Formula	Symmetry	Theory	Remark	Enthalpy of mixing ΔH_mix from the P63/mmc end members PtSn and NiSn [meV atom⁻¹]
Ni7PtSn8	P-3m1	HSE	doubtful: it includes the strain energy of another functional's geometry	-1.490